Simulation summary

Within DFT (r2SCAN), Ir$_{2}$NiRu$_{5}$Cu$_{4}$ (Cm) (remark: doubtful: it includes the strain energy of another functional's geometry) is found to have an enthalpy of mixing ΔH$_{mix}$ from the P$\bar{3}$m1 end members IrNi$_{3}$Cu$_{2}$ and IrRu$_{3}$Cu$_{2}$ of 26.55 meV per atom.